Computed values

Crystal, Space group, Case, experimental value, Method, Remark, Result
spherocobaltite (CoCO3), -, -, -, TASK, not the ground state, maximum site-projected spin moment 2.707 Bohr magnetons
Hf3TiNb2N6, C2/m, -, -, DFT (PBE), -, shortest nearest-neighbor distance 2.164 Å
Cd5HgTe6, P3m1, "neutral Te vacancy (site 5 of 6), 36-atom cell", -, PBE0@PBE, -, theoretical max. energy gap near E_F 1.569 eV; theoretical electronic gap between occupied and empty levels 1.569 eV
delafossite CuInO2, R-3m, "N incorporated on the O sublattice, 1 out of 14", -, SevenNet-0+D3(BJ) (machine-learned potential), -, energy of substitution 3.6 eV
TaP, P-6m2, "Hf incorporated on the Ta sublattice, doped at 1 in 18, biaxially strained by -1.2% in the (0001) plane", -, DFT (PBE), -, density of states N(E) averaged over approximately E_F ± 0.4 eV 0.215 states/eV per atom
MnZnS2(110) surface, P4/mmm, 7.3 Å slab, -, DFT-LDA, -, surface formation energy 0.6 J/m^2
VGeSi(110) surface, F222, 4.1 Å slab, -, DFT (PBE), -, surface formation energy 1.5 J/m^2
MnP-type IrSi(100) surface, Pnma, 11.1 Å slab, -, DFT (PBE), -, surface formation energy 2.5 J/m^2
w-AlN, -, "S incorporated on the N sublattice, 1 out of 18", -, MACE-MPA-0 (machine-learned potential), -, energy of substitution 2.4 eV
Al3PAs2(100) surface, I-4m2, 3.9 Å slab, -, r2SCAN meta-GGA, -, ionization energy 6.0 eV
Ge3Si2C, Cm, -, -, DFT (PBE), -, density of states N(E) averaged over approximately E_F ± 0.4 eV 0.114 states/eV per atom
Fe2P2S3Se3, Cm, "2D sheet, 2 layers thick", -, rVV10, -, theoretical E_g 0.0 eV
α-TeO2, -, "F incorporated on the O sublattice, 1 out of 16", -, DFT (PBE), -, total magnetization of the cell 1 Bohr magnetons
CdHg4S5(100) surface, Imm2, 6.2 Å slab, -, DFT-LDA, -, ionization energy 5.8 eV
LaGe2NbO8, I-4m2, -, -, DFT-LDA, -, enthalpy of formation -2.5 eV per atom
MoSSe, P-3m1, "sheet, 2 layers", -, LDA+SOC, -, theoretical min. direct gap 1.552 eV
CoNiSi2(110) surface, Pmm2, 4.4 Å slab, -, DFT-LDA, -, electron work function 5.1 eV
ThCoAu, P63/mmc, -, -, DFT-LDA, -, density of states N(E) averaged over approximately E_F ± 0.4 eV 1.220 states/eV per atom; spin polarization near the Fermi level -23.40 %; maximum site-projected spin moment 0.781 Bohr magnetons
YInAlGaO6, R3, -, -, DFT (PBE), doubtful: it includes the strain energy of another functional's geometry, "energy of mixing ΔE_mix (reference states: YInGa2O6 and YInAl2O6, both in space group R3) -2.664 meV/atom"
HfRu, -, "(110) slab, thickness ≈ 9 Å", -, MS2, -, theoretical E_g 0.0 eV
Ga3AsP2, Cmc21, -, -, DFT (PBEsol), -, enthalpy of formation -0.4 eV per atom
SiS2, -, 2D sheet, -, r2SCAN meta-GGA, -, ionization energy 6.9 eV
ZrO2, P42/nmc, -, band gap 5.8 eV (tetragonal), HSE06@PBE, -, theoretical max. energy gap near E_F 6.059 eV; theoretical electronic gap between occupied and empty levels 6.059 eV
tetragonal scheelite BiVO4(001) surface, -, 5.8 Å slab, -, DFT (PBEsol), -, CBM depth below vacuum 4.7 eV
Pb5SSe2Te2, R3m, -, -, PET-MAD-S 1.6 (machine-learned potential), -, polycrystalline shear modulus in the Voigt-Reuss-Hill approximation 22.51 GPa; E_VRH 57.90 GPa; stiffness matrix element C11 74.03 GPa; stiffness matrix element C12 25.29 GPa; stiffness matrix element C13 36.32 GPa; stiffness matrix element C33 62.32 GPa
Ge2Si5, Imm2, "P incorporated on the Ge sublattice (site 4 of 4), 1 out of 8", -, DFT (PBEsol), -, energy of substitution 0.1 eV
TaNbN2(10-10) surface, P-3m1, 10.0 Å slab, -, DFT (PBEsol), -, density of states N(E) averaged over approximately E_F ± 0.2 eV 0.377 states/eV per atom
In3NAs2(11-20) surface, P3m1, 8.0 Å slab, -, DFT-LDA, -, theoretical min. direct gap 0.572 eV
Y2ScInN4(100) surface, I4/mmm, 4.8 Å slab, -, PBE0, -, ionization energy 4.1 eV
wurtzite MgTe, -, "Sb incorporated on the Te sublattice, 1 out of 18", "undoped MgTe (β, wurtzite, P63mc): band gap 3.49 eV (direct)", HSE06 hybrid DFT, -, theoretical max. energy gap near E_F 2.165 eV; theoretical electronic gap between occupied and empty levels 0.611 eV; total magnetization of the cell 1 Bohr magnetons; maximum site-projected spin moment 0.292 Bohr magnetons
MoWReS5Se, -, 2D sheet, -, WC, doubtful: it includes the strain energy of another functional's geometry, ΔE_mix vs. isostructural 2D Mo2ReS5Se and 2D W2ReS5Se 4.933 meV/atom
ScAlN2, P4/mmm, "neutral N vacancy (next to 2 Al and 4 Sc), 32-atom supercell", -, r2SCAN meta-GGA, -, mean outward relaxation of the nearest neighbours around the defect 0.056 Å; maximum host-atom displacement Δr_max 0.123 Å